Crystal; Space group; Case; Theory; Remark; Result
Si; Fd-3m; 90° Shockley partial dislocation with an Cl interstitial, Burgers vector 1/6⟨112⟩, line along ⟨110⟩, glide plane (111), core structure: glide set, with the double-period reconstruction, one defect per 15.4 Å of line; r2SCAN; not checked against measurements; ε(+1/0) − E_VBM in the bulk 0.74 eV
SiC; P63mc; C-site S at the C-core 90° partial (Shockley type, basal plane), 4H polytype, Burgers vector 1/3⟨1-100⟩, line along ⟨11-20⟩, glide plane (0001), core structure: glide set, with the double-period reconstruction, one defect per 12.3 Å of line; r2SCAN; not checked against measurements; "ε(+2/+1) − E_VBM,bulk at the core 0.65 eV; ε(+1/0) − E_VBM,bulk at the core 1.53 eV; ε(+2/+1) − E_VBM in the bulk 2.11 eV; ε(+1/0) − E_VBM in the bulk 2.38 eV"